{"formula": "InGaZnO4 in the amorphous state", "case": "O atom (bonded to 3 In and 1 Ga; 2.65 Å from the defect) at interstitial H (charge -1; as H on metal; nearest metals Ga at 1.6 Å, In at 2.5 Å, In at 2.8 Å, In at 3.1 Å and Ga at 3.2 Å)", "xc": "HSE06 on r²SCAN geometries", "remark": "such values missed their lab check; a learned potential made the glass; usually not the lowest form at this charge", "¹⁷O QCC (C_Q) [MHz]": 2.19}
{"formula": "(-111) facet of monoclinic HfO2 bearing 2.3 terminal and 2.3 bridging hydroxyl (OH) groups per square nanometer", "case": "MoO2Cl2 adsorbed, supercell area of 1.31 nm²", "xc": "transition-state theory on rev-vdW-DF2//r²SCAN+rVV10", "remark": "not checked against measurements", "activation energy of non-dissociative desorption at 250 °C (Arrhenius) [eV]": 1.78, "common logarithm of k_des in s⁻¹ for the molecularly adsorbed species leaving intact at 150 °C": -2.8, "common logarithm of k_des in s⁻¹ for the molecularly adsorbed species leaving intact at 250 °C": 1.3, "common logarithm of k_des in s⁻¹ for the molecularly adsorbed species leaving intact at 350 °C": 4.0, "common logarithm of k_des in s⁻¹ for the molecularly adsorbed species leaving intact at 450 °C": 6.0}
{"formula": "clean W(110)", "case": "surface W atom (bonded to 10 W, and to Al of the adsorbate; level with the adsorbate-free surface's top heavy atom; one of 2 alike) beside reacted AlMe2Cl (split into C2H6Al (on W) and Cl (on W)), adsorbed at a surface density of 0.88 × 10¹⁴ per cm²", "xc": "r²SCAN on r²SCAN+rVV10 geometries", "remark": "other products may be lower", "ground-state QTAIM charge of W [e]": -0.39, "Bader charge of W with the core hole (hole charge included) [e]": -1.01, "max–min spread in initial-state W 4f7/2 chemical shifts among like atoms [eV]": 0.17}
{"formula": "gas-phase negative ion formation via e⁻ + Se(SiH3)Cl → Se(SiH3) + Cl⁻", "xc": "CCSD(T)//ωB97X-D3(BJ)", "remark": "not checked against measurements", "thermochemical reaction threshold ΔE(0 K) [eV]": -1.02}
{"formula": "the reaction AlClI2* → AlI2* + Cl* on Al-terminated Al3Ta(110)", "xc": "optB88-vdW//rev-vdW-DF2", "remark": "this method puts whole depositions too far uphill", "ΔE_rxn (species adsorbed separately) [eV]": 0.41}
{"formula": "amorphous SiO2 surface bearing 4.1 OH groups per nm²", "case": "reaction O-[C4H12NSi]* + AlMe2(OiPr) → O-AlMe(OiPr)* + [C4H12NSi]Me (AlMe2(OiPr) = isopropoxodimethylaluminium) at a full inhibitor layer of bis(dimethylamino)dimethylsilane (bound by SiMe2(NMe2)2 + H* → SiC4H12N* + C2H7N; 2.1 per nm²), supercell area of 1.45 nm²", "xc": "r²SCAN+rVV10", "remark": "one patch of a glass that a learned potential made; the slab has a lower form", "Bader charge of the reacting O atom at the transition state [e]": -1.67, "Bader charge of the reacting Si atom at the transition state [e]": 3.04, "Bader charge of the reacting Al atom at the transition state [e]": 2.48, "Bader charge of the reacting C atom at the transition state [e]": -0.81}
{"formula": "yttrium-doped ZrO2 in the polar Pca2_1 phase, Y on 6.25% of cation sites with compensating V_O on 1.56% of O sites", "case": "coherently strained (111) film, 0% biaxial, disorder represented by one Zr30Y2O63 quasirandom cell, single ferroelectric domain, 1-axis long, 3-axis parallel to the fluorite-referenced polarization", "xc": "r²SCAN+rVV10", "remark": "not checked against measurements", "piezoelectric charge constant d33,f of a clamped film, perpendicular to the film plane [pm/V]": -1.83}
{"formula": "bare Mo(110)", "case": "C atom (in CH3; bonded to 3 H, and to 3 Mo of the surface) of the adsorbed product of the step SiMe3* → SiMe2* + Me* (earlier: SiMe3(NMe2) dissociates at its bond to NMe2), coverage 0.89 per nm²", "xc": "r²SCAN+rVV10", "remark": "the product may have lower forms", "C-H bond length (min) [Å]": 1.11, "maximum bond distance r_max(C–H) [Å]": 1.12, "shortest adsorbate–surface C–Mo distance [Å]": 2.25, "d_max(C–Mo_surf) [Å]": 2.46, "Δz above the uppermost heavy atom of the adsorbate-free surface [Å]": 1.8}
{"formula": "zincblende GaAs", "sg": "F-43m", "case": "(O(As)–O(As)) defect complex, charge +2, atom: Ga with 2 O at 1.98 Å and 2 As at 2.56 Å, 2.0 Å from the defect", "xc": "r²SCAN ΔSCF", "remark": "such values missed their lab check, which had only other elements; one k-point can split like atoms by about 0.3 eV", "Ga 2p initial-state CLS vs. defect-free bulk [eV]": 0.77, "core-hole screening component of the gallium 2p XPS chemical shift vs. the defect-free crystal [eV]": 0.38}
{"formula": "ZB InP", "case": "Ir(In) defect, net magnetization 0 μB (q = +2), 1 μB (q = +1)", "xc": "DD-r²SCAN", "remark": "such values missed their lab check", "PL FWHM (0 K, electron capture, initial charge +2) [eV]": 0.14, "0 K emission peak width (FWHM) for capture of a VBM hole by the +1 charge state [eV]": 0.13}
{"formula": "amorphous Al2O3 with 7.2 OH per nm²", "case": "O atom (in a molecule with no bond to the surface; bonded to Ru; one of 4 alike) of intact adsorbed RuO4, coverage 0.90 per nm²", "xc": "r²SCAN+rVV10", "remark": "one small patch, and a learned potential made the glass; the surface is metastable, as it has a lower form", "O–Ru bond length [Å]": 1.69, "Δz above the uppermost heavy atom of the adsorbate-free surface [Å]": 0.6}
{"formula": "clean Cu(111)", "case": "MoOCl4 adsorbed, supercell area of 0.88 nm²", "xc": "r²SCAN+rVV10", "Δμ per cell on adsorption (positive for positive end outward) [e Å]": -0.13, "ΔΦ_ads [eV]": 0.29, "ZPE correction to the adsorption energy [eV]": 0.00, "harmonic-limit adsorption entropy at 250 °C, 1 bar [J/(mol K)]": -173}
{"formula": "parallel bilayer of boron phosphide on MoS2 in AbA Ab stacking", "case": "site order bottom to top, uppercase = anion, coherently strained layers", "xc": "HSE06-D3(BJ) on r²SCAN+rVV10 geometries", "remark": "not checked against measurements; sensitive to the layer spacing, which this method didn't relax", "energy relative to AbA Bc stacking [meV per unit cell]": 61.51}
{"formula": "Ti on Mo's site beside a vacancy of Se in free-standing monolayer 2H-MoSe2", "xc": "HSE06", "remark": "such sites, shapes and spins missed their lab check", "Bader (QTAIM) charge of the Ti atom, q = -1 [e]": 1.57, "total spin moment, charge state -2 [μB]": 0.0, "dNN(Ti–Se), q = -2 [Å]": 2.50, "Bader (QTAIM) charge of the Ti atom, q = -2 [e]": 1.55}
{"formula": "biaxially strained (−1.5%) clean Si(001)-(2×1)", "case": "reaction Ge2H6(g) → GeH3* + GeH3* (dissociative adsorption; the two halves go to facing atoms of two dimer rows) at whichever two nearby dimer atoms give the lowest path (bare Si and bare Si), surface supercell of 2.29 nm²", "xc": "transition-state theory on HSE06-D3(BJ)//r²SCAN+rVV10", "remark": "r2SCAN+rVV10 missed its lab check on barriers; a state with two lone dangling bonds may have a lower, spin-polarized form", "log10 of the reaction rate per free site in s⁻¹ from the gas at 1 Torr and 400 °C": 3.5, "log10 of the reaction rate per free site in s⁻¹ from the gas at 1 Torr and 600 °C": 3.2, "log10 of the reaction rate per free site in s⁻¹ from the gas at 1 Torr and 800 °C": 3.0, "log10 of the reaction rate per free site in s⁻¹ from the gas at 1 Torr and 1000 °C": 2.9, "log10(k/s⁻¹) from the adsorbed state at 400 °C": 8.5, "log10(k/s⁻¹) from the adsorbed state at 600 °C": 9.4}
{"formula": "Ru(0001)-(2×2) with 0.25 ML of O in hcp sites", "case": "C atom (in C5CrO5; bonded to O and Cr, and to 3 Ru of the surface; one of 2 alike) of reacted Cr(CO)6 (split into C5CrO5 (on Ru) and CO (on Ru)), adsorbed at a surface density of 0.99 × 10¹⁴ per cm²", "xc": "RPBE ΔSCF on r²SCAN+rVV10 geometries", "remark": "its lab check passed, but had no case like this; other products may be lower", "carbon 1s electron binding energy below the Fermi level after calibration against a single experimental peak [eV]": 285.29}
{"formula": "amorphous mixed oxide of indium, gallium and zinc in the atomic proportions 5:1:3", "case": "O atom (of a hydroxyl; neighbours In at 2.21 Å (which has 6 O), In at 2.25 Å (5 O), In at 2.37 Å (6 O); H at 1.000 Å; 1.0 Å from the defect) at interstitial H (charge +1; as a hydroxyl; nearest metals Zn at 2.3 Å, In at 2.6 Å, In at 2.7 Å, In at 2.8 Å and In at 2.9 Å), convolved with a 1 eV broadening function, energies calibrated on the observed peak of ZnO", "xc": "r²SCAN with a full core hole", "remark": "such values missed their lab check; a learned potential made the glass", "X-ray absorption onset E_onset at the O K edge (0.25 Mb criterion) [eV]": 532.85, "center of gravity of the O K-edge absorption from 528 to 548 eV [eV]": 539.56, "position of the 1st of 3 absorption peaks at the O K edge [eV]": 534.0, "position of the 2nd of 3 oxygen K-edge absorption peaks [eV]": 536.8, "oxygen K-edge NEXAFS peak position (3rd peak out of 3) [eV]": 539.3}
{"formula": "Ti2CN", "sg": "I4_1/amd", "case": "one H atom captured by the Ti monovacancy, H adjacent to 1 C", "xc": "r²SCAN+rVV10 on rescaled r²SCAN geometries", "remark": "not checked against measurements", "Eb of interstitial H to the vacancy (no ZPE, Eb > 0 for attraction) [eV]": 1.95, "Eb(H–vacancy) for interstitial H (positive = bound, incl. r²SCAN ZPE) [eV]": 2.01}
{"formula": "polar orthorhombic (Pca21) Hf0.5Zr0.5O2 with Sn on 6.25% of the cation sites and uncompensated vacancies on 1.56% of the O sites", "case": "stress-free, one quasi-random Hf15Zr15Sn2O63 cell", "xc": "HSE06", "remark": "not checked against measurements", "bulk modulus (Voigt–Reuss–Hill average) [GPa]": 186, "GH [GPa]": 103}
{"formula": "amorphous mixed oxide of indium, gallium and zinc in the atomic proportions 1:3:2", "case": "O atom (bonded to 2 In and 1 Ga at 1.80 to 2.20 Å), quenched structure 5, no defects", "xc": "LAK on r²SCAN geometries", "remark": "such values missed their lab check; a learned potential made the glass", "¹⁷O QCC (C_Q) [MHz]": 3.94}
{"formula": "Al2Cu", "sg": "I4/mcm", "case": "N interstitial migration, along the [001] axis of maximum diffusivity", "xc": "r²SCAN+rVV10 + harmonic transition-state theory on rescaled r²SCAN geometries and vibrations", "remark": "not checked against measurements", "log₁₀ D (D in m²/s) at 100 °C": -29.6, "log₁₀ D (D in m²/s) at 400 °C": -19.0, "log₁₀ D (D in m²/s) at 800 °C": -14.0, "activation energy for diffusion from the Arrhenius slope at 400 °C [eV]": 1.77, "log10 D0 (D0 in m²/s, T = 400 °C)": -5.7}
{"formula": "an extra La atom in amorphous Al2SiO5", "case": "charge +1, mean over cells' lowest sites", "xc": "r²SCAN", "remark": "this method missed its lab check; a learned potential made the glass", "distance from La to its nearest neighbor [Å]": 2.30}
{"formula": "zincblende Ge0.5Si0.5", "case": "Br(Ge) defect, ordered structure, +1 charge state", "xc": "HSE06", "remark": "rough, as its electronic state depends on the k-points; rough, as an atom is too loosely held to be harmonic", "minimum principal value of the onsite force-constant tensor Φii of the bromine atom [eV/Å²]": 1.3, "on-site force constant of Br along the intermediate principal axis [eV/Å²]": 1.3, "largest eigenvalue of the on-site force-constant matrix of Br [eV/Å²]": 1.8}
{"formula": "aqueous conversion of [Ni(NH3)(OH)(H2O)4]⁺ (octahedral, triplet) to [Ni(NH3)(OH)(H2O)3]⁺ (square pyramidal, triplet)", "case": "mass-balanced with liquid-phase water", "xc": "PBE0-D3(BJ)/SMD//B3LYP-D4 with no outer waters", "remark": "not checked against measurements", "change in standard Gibbs free energy at 25 °C [kJ/mol]": 4.2}